DFT results

With HSE06, we obtain for Cs1 Po1 (space group Pbam) (+3% equibiaxial strain in (001)) a longest distance from Po to its first shell of neighbours of 2.981 Å and a strain normal to the (001) plane of -1.126 %.

Calculations on Co1 Mn3 Nb2 (space group R-3m) with PBEsol yield a formation energy of -0.2 eV per atom.

Calculations on Ir2 Pd3 Ru1 Si3 (space group Imm2) with PBEsol yield a density of states within about 0.4 eV of the Fermi level of 0.679 states/eV per atom and an energy relative to the Amm2 order of 0.946 meV/atom.

Calculations on Bi2 Cd1 Cs1 Mg1 Na1 (space group Pmm2) with HSEsol yield a theoretical smallest direct gap of 0.259 eV.

With r2SCAN+SOC, we obtain for Mg2RhAl3 (space group R-3m) (at 10 GPa) a volume of 15 Å³ per atom.

With r²SCAN, we obtain for Cr1 N4 Ta4 W3 (space group I4mm) (+3% equibiaxial strain in (001)) (remark: doubtful) an energy relative to the unstrained cell of 42.57 meV/atom.

Calculations on Cu1 Ru8 (space group I4/mmm) with PET-OMat-S (machine-learned potential) yield a lowest optical phonon at the zone centre (negative if imaginary) of 130.1 cm⁻¹.

Calculations on Mg2 O5 Sc2 (space group P63/mmc) (-4.5% strain along the [1-100] axis, no transverse cell relaxation) with rigid-ion Morse (force field) yield an energy relative to the unstrained cell of 21.12 meV/atom and a uniaxial stress, positive in tension of -12.38 GPa.

Calculations on Si4 Sn1 (space group I-4m2) with r²SCAN yield a volume of 23 Å³ per atom.

With PBEsol, we obtain for Hf1 Sb1 V1 (space group I4/mmm) a density of states within about 0.2 eV of the Fermi level of 0.555 states/eV per atom.

Calculations on B2O3-I (+3% uniaxial strain parallel to [0001]) with MACE-MPA-0 (machine-learned potential) yield an energy relative to the unstrained cell of 0.616 meV/atom and a uniaxial stress, positive in tension of 0.616 GPa.

With PBEsol, we obtain for Ag2 Ge4 O9 (space group Pca21) a lowest optical phonon at the zone centre (negative if imaginary) of 28.85 cm⁻¹.

With vdW-DF-cx, we obtain for B2 FeRh a bulk modulus of 205 GPa.

Calculations on La4 Ni1 O8 (space group Cmmm) with LDA yield a theoretical smallest direct gap of 0.599 eV.

With HSE06, we obtain for Fe1 Hf2 Si1 (space group Cmcm) (remark: doubtful: it relaxed to a cell whose proportions differ from the given one's by over 8%) a density of states within about 0.2 eV of the Fermi level of 0.348 states/eV per atom, a spin polarisation near the Fermi level of 7.11 % and a largest spin moment on one atom of 2.450 μB.

Calculations on Bi2 Li1 Na1 Se4 (space group P2/m) with PET-OMat-S (machine-learned potential) yield a shear modulus (Hill average) of 20.06 GPa, a Young's modulus (Hill average) of 50.54 GPa, a Poisson's ratio (Hill average) of 0.260, a longitudinal speed of sound in a polycrystal of 3.198 km/s, a transverse speed of sound in a polycrystal of 1.822 km/s and an elastic Debye temperature of 202.9 K.